{"compound": "Hf2TiSiO8", "space_group": "Cmm2", "system": "-2% biaxial strain in the (001) plane", "method": "DFT (PBEsol)", "maximum first-shell bond length around oxygen [angstrom]": 2.072, "perpendicular strain ε⊥ along the (001) normal [%]": 1.281}
{"compound": "Pb3GeSn2", "space_group": "P3m1, trigonal", "method": "HSE06 hybrid DFT", "calculated energy gap [eV]": 0.0}
{"compound": "RbGaHf2O6", "space_group": "P4/mmm, tetragonal", "method": "DFT (PBEsol)", "remark": "without LO-TO splitting", "maximum zone-center phonon frequency (no LO-TO splitting) [cm⁻¹]": 758}
{"compound": "cubic BaSnO3", "space_group": "Pm-3m", "system": "at 2 GPa", "method": "HSE06 hybrid DFT", "calculated energy gap [eV]": 2.8, "expt.": "BaSnO3 (perovskite, Pm-3m) at ambient pressure: band gap 3.1 eV"}
{"compound": "Fe7Al", "space_group": "I4/mmm, tetragonal", "system": "+3.6% biaxial strain in the (001) plane", "method": "MEAM (force field)", "strain energy per atom [meV/atom]": 20.35, "mean in-plane normal stress in the tension-positive convention [GPa]": 7.431}
{"compound": "ordered Ta0.25Nb0.75Pt2", "space_group": "Immm, orthorhombic", "method": "vdW-DF", "remark": "doubtful: it includes the strain energy of another functional's geometry", "formation energy per atom [eV per atom]": -0.7}
{"compound": "HfPdSb", "space_group": "P-62m, hexagonal", "system": "+1% biaxial strain in the (0001) plane", "method": "DFT (PBEsol)", "cell volume per atom [Å³/atom]": 19}
{"compound": "Pd7Al", "space_group": "Fm-3m", "method": "DFT (PBEsol)", "cell volume per atom [Å³/atom]": 14}
{"compound": "HfSnSe2Te2", "space_group": "P3m1, trigonal", "system": "at 3 GPa", "method": "r2SCAN+D3(BJ)", "cell volume per atom [Å³/atom]": 26}
{"compound": "Nb3MoC4", "space_group": "I4/mmm, tetragonal", "method": "r2SCAN meta-GGA", "density [g/cm3]": 7.961, "⟨dNN⟩ [angstrom]": 2.223, "a [angstrom]": 4.451, "c lattice constant [angstrom]": 8.901, "average nearest-neighbor distance at the 6-coordinate Nb site [angstrom]": 2.225}
{"compound": "Sn2VS3Te3", "space_group": "P3m1, trigonal", "method": "HSE12", "calculated energy gap [eV]": 0.0}
{"compound": "Ga7P6Sb", "space_group": "R3m", "method": "SevenNet-0 (machine-learned potential)", "cell volume per atom [Å³/atom]": 22}
{"compound": "FeNi7", "space_group": "P-6m2, hexagonal", "method": "HSE06 hybrid DFT", "electronic DOS in a window of about ±0.2 eV centered on the Fermi energy [states/eV per atom]": 0.292, "spin polarization around the Fermi energy [%]": -36.75, "maximum site-projected spin moment [Bohr magnetons]": 3.486}
{"compound": "BaLi4Bi2", "space_group": "R-3m", "method": "HSE06 hybrid DFT", "density [g/cm3]": 5.345, "⟨dNN⟩ [angstrom]": 2.957, "a [angstrom]": 4.849, "c lattice constant [angstrom]": 26.68, "average nearest-neighbor distance at the 7-coordinate Bi site [angstrom]": 2.945}
{"compound": "NiPd3Te6", "space_group": "R3m, rhombohedral", "method": "MACE-MPA-0 (machine-learned potential)", "arithmetic mean of the Voigt and Reuss shear moduli [GPa]": 11.53, "VRH Young's modulus [GPa]": 31.40, "VRH Poisson's ratio": 0.361, "longitudinal acoustic velocity (polycrystalline average) [km s⁻¹]": 2.606, "transverse acoustic velocity vT in polycrystalline form [km s⁻¹]": 1.214, "Debye temperature ΘD from the average sound velocity [K]": 140.6}
{"compound": "Sc2NiIn8", "space_group": "P4/mmm", "method": "DFT (PBEsol)", "remark": "without LO-TO splitting", "maximum zone-center phonon frequency (no LO-TO splitting) [cm⁻¹]": 201}
{"compound": "WPd2NiGe2", "space_group": "P-4m2, tetragonal", "method": "r2SCAN meta-GGA", "density [g/cm3]": 11.16, "⟨dNN⟩ [angstrom]": 2.487, "a [angstrom]": 3.637, "c lattice constant [angstrom]": 6.760, "average nearest-neighbor distance at the 12-coordinate W site [angstrom]": 2.742}
{"compound": "Y5CoHg4", "space_group": "P4/mmm", "system": "at 2 GPa", "method": "r2SCAN meta-GGA", "a [angstrom]": 3.590, "c lattice constant [angstrom]": 18.38, "density [g/cm3]": 9.153, "⟨dNN⟩ [angstrom]": 3.116, "minimum distance from Hg to its nearest neighbors [angstrom]": 3.154, "maximum first-shell bond length around mercury [angstrom]": 3.809}
{"compound": "Mo2Co3Si Laves phase", "system": "on the lattice of Mn2Co3Si", "method": "DFT (PBEsol)", "bulk modulus [GPa]": 334}
{"compound": "PbZnS2", "space_group": "P3m1", "method": "r2SCAN meta-GGA", "cell volume per atom [Å³/atom]": 26}
{"compound": "CuAu-ordered GaP0.5As0.5", "system": "+2% biaxial strain in the (001) plane", "method": "WC", "strain energy per atom [meV/atom]": 6.481, "mean in-plane normal stress in the tension-positive convention [GPa]": 2.329}
{"compound": "Sc2Al3P3S3", "space_group": "Pmm2, orthorhombic", "method": "PET-OMat-S (machine-learned potential)", "remark": "without LO-TO splitting", "maximum zone-center phonon frequency (no LO-TO splitting) [cm⁻¹]": 451}
{"compound": "SiNH6F", "space_group": "R3m, rhombohedral", "system": "at 1 GPa", "method": "B3PW91", "calculated Eg (direct) [eV]": 7.033, "optical transition energy (median) [eV]": 12.54}
{"compound": "delta-SnAu", "space_group": "P63/mmc", "method": "DFT-LDA", "bulk modulus [GPa]": 101}
{"compound": "Cs2NaScCl6 double perovskite", "space_group": "Fm-3m", "system": "+2% biaxial strain in the (001) plane", "method": "HSE06 hybrid DFT", "conduction-band effective mass [mₑ]": 2.82}
{"compound": "Ti2V2Cu3", "space_group": "P3m1, trigonal", "method": "r2SCAN meta-GGA", "electronic DOS in a window of about ±0.2 eV centered on the Fermi energy [states/eV per atom]": 1.287}
{"compound": "TiMoAs2", "space_group": "Pmc21, orthorhombic", "system": "+2% uniaxial strain along [001]", "method": "WC", "electronic DOS in a window of about ±0.2 eV centered on the Fermi energy [states/eV per atom]": 0.473}
{"compound": "ThPb", "space_group": "Pm-3m, cubic", "method": "DFT (PBEsol)", "remark": "doubtful", "mean Fermi velocity ⟨vF⟩ [10⁵ m/s]": 3.522}
{"compound": "ReV2S2Se4", "space_group": "P3m1, trigonal", "method": "r2SCAN+rVV10", "total magnetic moment per atom [μ_B/atom]": 0.3}
{"compound": "KInBiH", "space_group": "P3m1, trigonal", "method": "DFT (PBEsol)", "formation energy per atom [eV per atom]": -0.2}
{"compound": "Be2Sn2P3Bi", "space_group": "C2, monoclinic", "method": "HSE06 hybrid DFT", "formation energy per atom [eV per atom]": -0.1}
{"compound": "PbH3BrClF", "space_group": "Pnma, orthorhombic", "method": "SOGGA11", "hole eff. mass (directional harmonic avg.) [mₑ]": 3.602}